{"compound": "tetragonal RbFeBr₂F", "space_group": "I4/mmm", "method": "r2SCAN", "volume [Å³/atom]": 37}